Calculated properties

We ran r2SCAN+rVV10 on Ru(0001) under 3% of biaxial tension and found that its d-band center position of Ru in the first atomic layer, with E_F as zero is -1.47 eV.